Formula; Space group; Case; Method; Remark; Emission FWHM at 300 K for hole capture in charge state 0 [eV]
GaAl7N8; Cm; Pb on Al's site, an ordered alloy, on the 2a site with 4 N neighbours at a mean 1.90 Å; DFT-HSE06; "a charge may not be stable; this method missed its lab check on levels"; 0.63